DFT results

Crystal, Space group, System, Functional, Remark, Result
MgNa2Te2, "Ibam, #72", -, r²SCAN, -, D_calc 3.46 g cm⁻³; formation energy with respect to competing phases 17 meV per atom; cohesive energy 2.77 eV/atom
Mg2As2O7·2H2O, P21/c, -, r²SCAN, -, formation energy -1.71 eV/atom
wolframite-type ScTaO4, P2/c, P on O's site, "the study of a defect (r2SCAN, along one configuration coordinate)", -, full width at half height of the defect luminescence band at 300 K 0.62 eV; defect Huang-Rhys factor S 16.5
(010)-oriented Mn5Ge surface, "Cmmm, #65", -, r²SCAN, "on the Mn side of (010), nearest to Mn", "dissociation barrier of adsorbed H2O (r2SCAN) 0.38 eV; E_TS(H2O dissociation, r²SCAN) -0.215 eV"
ordered MnCoGe0.5Si0.5, "Pmc21, #26", -, r²SCAN, -, elongation ratio of the Wulff shape 1.139; flatness of the Wulff polyhedron 1.05; area fraction of the dominant facet family in the Wulff shape 29 %; Wulff-averaged surface energy 1.81 J m⁻²; formation energy ΔE_f for a 5 nm crystallite -0.164 eV/atom; degree of sphericity of the equilibrium crystal habit 0.95
Ti5Pb5O14, "P1, #1", -, GGA-PBEsol, -, D_calc 7.96 g cm⁻³; formation energy with respect to competing phases 97 meV per atom
Co16HgCa3O32, "P1, #1", -, r2SCAN+U, -, formation energy -1.30 eV/atom
Ga26ReAs27, "F-43m, #216", -, r²SCAN, -, bulk elastic modulus 73 GPa
TlGe3SbTe5, R3m, -, G0W0 from r2SCAN, -, computed smallest vertical QP gap minus fundamental QP gap (G₀W₀ without e–h interaction) 0.12 eV
A15 AuNb3, -, -, r2SCAN+rVV10, the magnetic order is undecided, maximum local magnetic moment 0.12 μ_B; J_s 0.10 T; absolute spin polarisation at the Fermi level 11 %; energy of the lowest non-ferromagnetic order relative to the ferromagnetic state 1 meV per magnetic atom
V16CoMg3O36, "I4, #79", -, r2SCAN+U, -, maximum local magnetic moment 2.67 μ_B; J_s 0.00 T; energy of the lowest non-ferromagnetic order relative to the ferromagnetic state -1 meV per magnetic atom
Mg3Hg2Se5, I-4m2, -, r2SCAN+rVV10, -, D_calc 5.31 g cm⁻³; formation energy with respect to competing phases 29 meV per atom; cohesive energy 2.99 eV/atom
(130)-oriented GaZr4N2 surface, "Cmcm, #63", -, the study of adsorption in HSE06 (starting from r2SCAN's structures), -, HSE06 ΔE_ads(H) -1.54 eV
(211)-oriented Heusler GaTaCo2 surface, -, -, r²SCAN, -, work function Φ 4.02 eV
zinc blende BAs, -, -, DD-RSH-CAM with spin-orbit coupling, -, computed DD-RSH-CAM minimum direct gap minus fundamental gap 2.22 eV
Ba3ScSb3, P21/c, (001) surface, the study of adsorption in HSE06+D4 (starting from r2SCAN+rVV10's structures), at this coverage, OH adsorption energy (HSE06+D4) -0.85 eV
Zr3O3N2, "Cmcm, #63", iron dopant on a zirconium site, "r2SCAN, against HSE06's band edges", -, donor transition level below the conduction band minimum 3.30 eV; acceptor charge transition level referenced to the VBM 1.67 eV; depth ΔE of the deepest defect level from the closer of E_c and E_v 1.67 eV
Ir3SmB2, "P6/mmm, #191", -, r²SCAN, -, modulus of elasticity in shear 125 GPa; Young modulus 323 GPa
(0001)-oriented Nb4SiC3 MAX phase surface, -, -, the study of adsorption in HSE06 (starting from r2SCAN's structures), -, HSE06 ΔE_ads(O) -1.813 eV
FeSi15C8N32, "P1, #1", -, r²SCAN, -, D_calc 2.31 g cm⁻³; formation energy with respect to competing phases 122 meV per atom; cohesive energy 5.85 eV/atom
(111)-oriented Mg7Bi16LuO48 surface, "Fmmm, #69", -, r²SCAN, -, surface energy per unit area 1.29 J m⁻²
CaZnF4, I41/a, -, PBE0, -, computed band-gap energy 8.39 eV
(101)-oriented In3AsP2 surface, "Cc, #9", -, r2SCAN+rVV10, -, surface energy per unit area 0.79 J m⁻²
PrPdSb, P63/mmc, -, r²SCAN, -, average volume per atom 24.9 Å³ per atom